crystal	space group	case	functional	remark	result
Mo replacing Ni at the (101) twin boundary in NiSi with the MnP structure	-	Ni-site substitution at the loosest site, GB area per solute 1.01 nm²	r²SCAN	not checked against measurements	energy change on moving the solute from a substitutional site in bulk NiSi to the segregation site -0.23 eV
α-cristobalite SiO2(101) with 4.9 single silanols per nm²	-	reaction In-O-H* + TiCl4 → In-O-TiCl3* + HCl (next cycle's ligand exchange; following O-H* + InMe3 → O-InMe2* + CH4 and then O-InMe2* + H2O → O-InMe(OH)* + CH4 and then O-InMe(OH)* + H2O → O-In(OH)2* + CH4; the grafted In is bonded to one O and one OH of the surface), 1.63 nm² cell	r²SCAN+rVV10	the starting surface has a lower form	E_HOMO − E_vac of the slab before the reaction step -7.62 eV; E_LUMO − E_vac of the slab before reaction -2.60 eV
first transition structure for solution-phase (water) scission of the Mo–N linkage of MoO₂(OH)–NHMoO₂OH, a cluster model of an oxidised molybdenum nitride surface, by HF	-	3 further explicit waters, etchant at 1 mol/L, a path on which the metal first binds the new group; at this point: Mo-F forms and H transfer	B3LYP-D4/C-PCM	-	d(Mo–N) for the bond to the leaving group 2.084 Å; imaginary frequency magnitude 40 cm^-1; length of the forming Mo–F bond 3.160 Å; angle between the forming bond and the leaving-group bond 65 deg
monoclinic ZrO2	P21/c	Nb on Zr's site next to interstitial O, charge 0, spin 1/2, about C1 symmetry, nucleus: Zr with 7 O at 2.06 to 2.30 Å, 3.13 Å from the atom with the most spin	HSE06	this charge is never the stable one; the isotropic part is numerically unsure by about 3 MHz; the isotropic part lacks core polarization	smallest-magnitude principal value of the ⁹¹Zr hyperfine tensor 5.94 MHz; ⁹¹Zr hyperfine interaction tensor eigenvalue of second-largest magnitude 6.20 MHz; largest-magnitude principal value of the ⁹¹Zr hyperfine tensor 6.76 MHz
the reaction HCOOH* → CHOH* + O* on Ru(10-15) precovered with 1.2 dmpd per nm²	-	1.69 nm² cell, dmpd: 2,4-dimethylpentadienyl	rev-vdW-DF2	this method missed its lab check on clean surfaces' barriers	reaction barrier measured from the adsorbed reactant 0.82 eV; transition-state energy relative to the separately adsorbed products 1.55 eV
one H atom on free-standing monolayer 1H-MoS₂ with a double S vacancy spanning both faces at minimum separation	-	at the landing position	RPBE-D3(0) on r²SCAN+rVV10 geometries	-	net spin magnetisation 1 μB
amorphous form of InGaZnO₄	-	O atom (neighbours Ga at 1.90 Å (which has 4 O), Zn at 2.00 Å (4 O), Zn at 2.06 Å (3 O), Zn at 2.10 Å (4 O); 3.1 Å from the defect) at an O vacancy holding one H (charge 0; as H on metal; the missing O was bonded to 3 In and 1 Zn; nearest metals Zn at 1.8 Å, In at 1.9 Å, In at 2.3 Å, In at 2.3 Å and Ga at 3.5 Å)	HSE06 on r²SCAN geometries	a learned potential made the glass; it may ionize in a larger cell; this form is never the stable one in HSE06	s-orbital spin population in the atom's PAW sphere 0.008 electrons; p-orbital spin population in the atom's PAW sphere 0.022 electrons
adsorbate-free W(110)	-	band of the antisymmetric W-C stretch of C bonded to O and three W (one mode per cell) at the reacting site after the step Ru(dmbd)(CO)3 → Ru(dmbd)(CO)2* + CO* (dmbd = 2,3-dimethylbutadiene), slab model with a cell area of 1.1 nm²	rev-vdW-DF2	such values missed their lab check in r2SCAN+rVV10; the product may have lower forms	ω_harm 416 cm^-1
reaction SiH3Cl* → SiH3* + Cl* on Ni-terminated δ-Ni2Si(100) (axes b < a < c) precovered with 5.7 Cl per nm²	-	periodic surface cell of 1.05 square nanometres	rev-vdW-DF2	this method missed its lab check on clean surfaces' barriers; the layer rearranges into a higher form than its reference, and a lower one may exist; the barrier may be too high, as the path starts above the reactants' lowest state	reaction barrier measured from the adsorbed reactant 0.35 eV
gallium arsenide GaAs	-	substitutional Ag on the Ga site, charge -1, spin 1/2, about C1 symmetry, nucleus: As with 4 Ga at 2.45 to 2.47 Å, 3.95 Å from the atom with the most spin	PBEsol on HSE06 geometries	sensitive to the k-mesh; the isotropic part lacks core polarization; in a test radical the isotropic part was over 25% off the all-electron value	⁷⁵As isotropic hyperfine coupling constant a_iso 17.3 MHz; ⁷⁵As dipolar hyperfine coupling A_dip (A∥ = A_iso + 2A_dip) 14.0 MHz
monoclinic HfO2	P21/c	Ca on Hf's site next to W on Hf's site, charge -1, spin 1/2, about C1 symmetry, nucleus: Hf with 7 O at 2.04 to 2.23 Å, 3.41 Å from the atom with the most spin	PBEsol on HSE06 geometries	-	∫(ρ↑ − ρ↓) dV over the atom's Voronoi cell 0.009 electrons
reaction Rh(cod)(Cp)* → Rh(Cp)* + cod* on Rh(211) precovered with 11.2 H per nm²	-	1.78 nm² cell, cod: 1,5-cyclooctadiene	r²SCAN+rVV10//rev-vdW-DF2	the same calculation in rev-vdW-DF2 missed its lab check on clean surfaces' barriers; DFT didn't follow the whole path; the slab's lower magnetic state isn't used	transition-state energy relative to the gas-phase reactant -1.25 eV
2H-WS₂ (P63/mmc) substitutionally doped with iron to 7.7×10²⁰ cm⁻³ (4.17% of the tungsten sites)	-	layered bulk crystal, neutral dopants repeated periodically, lattice constants of the undoped crystal (r2SCAN+rVV10), site symmetry -6m2, SOC excluded	TASK on r²SCAN+rVV10 geometries	not checked against measurements; another form is close in energy, and other methods may prefer it; one dopant per cell can't show mixed charge states	number of free carriers per dopant atom in the host bands 0.00
amorphous In-Zn mixed oxide with a molar In-to-Zn ratio of 1:2	-	In atom (bonded to 5 O; 3.40 Å from the defect) at an O vacancy (charge +2; the missing O was bonded to 2 In and 2 Zn; nearest metals Zn at 2.1 Å, Zn at 2.3 Å, In at 2.4 Å, In at 2.4 Å and Zn at 2.8 Å)	r²SCAN	not checked against measurements; a learned potential made the glass; includes a lasting rearrangement of the glass; without the cell's charged background, about 0.2 eV higher per unit of positive charge; with the core hole its sign may differ	initial-state ΔBE(In 1s) vs. the In mean in the defect-free film -0.04 eV; initial-state chemical shift of the In 1s XPS binding energy from the same atom's defect-free value 0.19 eV
amorphous In-Ga-Zn-O (In:Ga:Zn = 5:1:3)	-	H atom (neighbours Zn at 1.66 Å (which has 3 O), In at 2.03 Å (5 O), In at 2.20 Å (5 O); nearest O at 2.76 and 2.79 Å) at an O vacancy holding one H (charge +1; as H on metal; the missing O was bonded to 2 In and 2 Zn; nearest metals Zn at 1.8 Å, In at 2.2 Å, In at 2.2 Å, Zn at 2.9 Å and Zn at 3.5 Å)	LAK on r²SCAN geometries	such values missed their lab check, which had only other elements; a learned potential made the glass	²H quadrupole coupling C_Q (eQV_zz/h) 0.052 MHz; EFG asymmetry parameter η 0.67
amorphous In-Ga mixed oxide with a molar In-to-Ga ratio of 1:1	-	O atom (bonded to 2 In and 1 Ga; 2.76 Å from the defect) at interstitial H (charge -1; as H on metal; nearest metals Ga at 1.5 Å, Ga at 1.7 Å, Ga at 2.9 Å, In at 3.0 Å and In at 3.3 Å)	r²SCAN	such values missed their lab check; a learned potential made the glass; usually not the lowest form at this charge	¹⁷O quadrupolar coupling constant C_Q 6.29 MHz; EFG asymmetry parameter η 0.43
second intermediate in the aqueous cleavage of the Ge-O bond of GeF3-OSi(OH)3 (a cluster model of a silicate of Ge) by HCl	-	3 further explicit waters, etchant at 1 mol/L, its parts already together, associative path; at this point: adduct	ωB97M-V/SMD//B3LYP-D4	-	Wiberg bond index of the Ge–O bond to the leaving group 0.60; IAO partial charge of the central Ge 1.68 e; partial charge on the leaving oxygen from intrinsic atomic orbital analysis -1.00 e; bond order (Wiberg) of the new Ge–Cl linkage 0.70
R-type (parallel) bilayer GaS sliding from the AbbA BccB state to the AbbA CaaC state	-	compressed along the stacking direction at 2 GPa, stacking written bottom first, anions in caps	r²SCAN+rVV10	not checked against measurements	shear DW energy (FK model) 1.044 eV/nm; tensile DW energy (FK model) 1.688 eV/nm; width of a tensile domain wall in the Frenkel–Kontorova model 5.08 nm
bare Mo(110)	-	N atom (bonded to 2 H and C, and to Mo of the surface) of intact adsorbed MeNH2, coverage 0.89 per nm²	r²SCAN+rVV10	-	N–H bond length 1.02 Å; N–C bond length 1.48 Å; N–Mo bond length to the surface 2.29 Å; vertical distance above the highest heavy atom of the adsorbate-free surface 2.4 Å
splitting of surface-bound Ta(CH₃)(NH)Cl₂ into surface-bound Ta(NH)Cl₂ and CH₃ on the nitrogen-terminated (101̄1) face of the epsilon phase of TaN	-	-	harmonic transition-state theory on r²SCAN+rVV10//rev-vdW-DF2	the same calculation in rev-vdW-DF2 missed its lab check on barriers; the barrier may be far too high, as the path may not begin at the reactant's lowest pose; DFT didn't follow the whole path	log10 of the forward rate constant in s⁻¹ at 200 °C 5.5; log10 of the forward rate constant in s⁻¹ at 300 °C 6.7; log10 of the forward rate constant in s⁻¹ at 400 °C 7.6; lg(k_rev/s⁻¹) at 300 °C, site-normalised, unit coverages 0.5
gaseous W(CH3)5(NH2)	-	-	ωB97X-D3(BJ)	-	permanent dipole moment 2.03 D
amorphous In-Ga-Zn-O (In:Ga:Zn = 4:1:1)	-	O vacancy with one H 2.0 Å away (charge 0; as H on metal; the missing O was bonded to 3 In and 1 Zn; the metals nearest to the vacant site are In at 1.9 Å, Ga at 1.9 Å, In at 2.5 Å, In at 3.0 Å and Zn at 3.0 Å)	HSE06	not checked against measurements; a learned potential made the glass; the structure isn't a minimum in HSE06; it may ionize in a larger cell	E(q) − [E(q+1) + E(q−1)]/2 (positive means charge state q is never stable) 1.85 eV
uncovered alpha-Al₂O₃(11̄02) surface	-	recoil ejection of O from the surface, O recoil perpendicular to and away from the surface, site 0.92 Å below the outermost atom, 4 O–Al surface bonds, cell area 1.22 nm², 0 K	PBEsol on r²SCAN geometries	not checked against measurements	ΔE for removal of neutral O to infinity (all atoms frozen) 10.10 eV
CdF₂(111) facet	-	reaction Cd(TMEDA)* + 2 F* → Cd vacancy + CdF2(TMEDA)(g) (TMEDA = tetramethylethylenediamine) at a top Cd atom (originally bonded to 7 F), in-plane supercell area: 1.50 nm2	RPBE//r²SCAN+rVV10	not checked against measurements	E_des(etch product) 1.12 eV
Fe_2/NH-TiN(111) (full NH layer on the next N sites)	-	lowest-energy structure lying parallel to the surface	r²SCAN+rVV10	its magnetic state differs between methods; an idealized termination	minimum Fe–Fe distance within the cluster 2.46 Å; d_min(N_surf) 1.92 Å; cluster charge by Bader (QTAIM) partitioning 1.40 e; cluster net spin magnetic moment from Hirshfeld analysis 5.8 μB; metal–support adhesion energy of the whole cluster, with the free cluster held in its adsorbed shape (positive if bound) 4.06 eV
amorphous Ga-Zn mixed oxide with a molar Ga-to-Zn ratio of 1:2	-	Zn atom (bonded to 4 O; 3.71 Å from the defect) at an O vacancy with one H 4.0 Å away (charge -1; as H on metal; the missing O was bonded to 1 Ga and 2 Zn; the metals nearest to the vacant site are Zn at 1.4 Å, Zn at 1.7 Å, Ga at 2.1 Å, Ga at 3.1 Å and Zn at 3.2 Å)	LAK on r²SCAN geometries	such values missed their lab check; a learned potential made the glass; metals trap two of the electrons, and in HSE06 such forms are almost never as stable as charge +1	⁶⁷Zn quadrupolar coupling constant C_Q 44.7 MHz
gallium oxide Ga₂O₃	C2/m, monoclinic	β-gallia structure, lattice parameters b < c < a, monoclinic angle 104°, uniaxially strained normal to the (010) plane, laterally clamped	RPBE	-	true stress at 1.2% elongation 3.41 GPa; true stress at 3% elongation 8.07 GPa; true stress at 6% elongation 14.6 GPa
the gas-phase ligand exchange Sc(N(CH3)2)3 + Zn(C2H5)2 → Sc(N(CH3)2)2(C2H5) + Zn(N(CH3)2)(C2H5)	-	-	ωB97X-D3(BJ)	-	ΔS_rxn at 298 K and 1 bar 22.2 J/(mol K); ZPE contribution to the enthalpy of reaction -3.1 kJ/mol
interstitially incorporated Al in amorphous GeSe₂	-	average of the lowest-energy sites of the cells	HSE06 on r²SCAN geometries	not checked against measurements; a learned potential made the glass; the guest binds to a flaw of the glass in some cells; a charge between them is left out, as it didn't stay on the guest; inside a band	(3+/+) transition level above the valence band -0.18 eV
gallium nitride GaN	-	substitutional Li on the Ga site paired with substitutional O on the N site, spin state with total moment 1 μB for defect charge 0 and 0 μB for defect charge -1	HSE06	such values missed their lab check	effective harmonic phonon energy of the q = 0 potential energy curve in the 0/-1 configuration coordinate diagram 35 meV; lattice relaxation energy in charge state -1, starting from the relaxed structure of charge state 0 0.83 eV; electron–phonon coupling strength (Huang–Rhys factor) in charge state -1, from the geometry of charge state 0 17; effective harmonic phonon energy of the q = -1 potential energy curve in the 0/-1 configuration coordinate diagram 45 meV; emission FWHM at 0 K for electron capture in charge state 0 0.48 eV
Au	Fm-3m	Ta on Au's site next to a vacancy of Au, in the lowest form on its migration path	r²SCAN	the same calculation in PBEsol missed its lab check	defect relaxation volume -7.4 Å³
SiC	P63mc	interstitial Si at the C core of the Frank partial of vacancy type, 4H polytype, Burgers vector 1/4[0001], line along ⟨11-20⟩, fault plane (0001), lowest core structure found, one defect per 12.3 Å of line	HSE06 on r²SCAN geometries	the same calculation in r2SCAN missed its lab check in Si; may include the metastable core's own relaxation	defect–dislocation binding energy at midgap EF, q = +1 at the core and q = +2 in the bulk, positive for attraction 7.17 eV; Eb to the dislocation (q = +2, Eb > 0 attractive) 6.73 eV; Eb to the dislocation (q = 0, Eb > 0 attractive) 8.24 eV